{"compound": "hexagonal Li₂OS", "space_group": "P6₃mc, No. 186", "method": "PBE+D3(BJ)", "remark": "doubtful: the cell and its end members may not have kept one structure", "energy relative to the composition-weighted average of LiO and LiS in their P63/mmc forms [meV per atom]": 67.28}